Within DFT (r2SCAN), Cd2AuZn3 (R-3m) is found to have a density of 10.01 g/cm³, an average distance from each atom to its closest neighbor of 2.747 Å, an a-axis lattice constant of 5.310 Å, a c-axis lattice parameter of 12.59 Å and a ⟨d⟩ from the Cd site to its 16 NNs of 3.115 Å. Within DFT (r2SCAN), the silver germanide AgGe (Cmcm, #63) is found to have a density of 8.235 g/cm³, an average distance from each atom to its closest neighbor of 2.742 Å, an a-axis lattice constant of 2.975 Å, a cell length b of 10.60 Å, a c-axis lattice parameter of 4.614 Å and a ⟨d⟩ from the Ge site to its 7 NNs of 2.864 Å.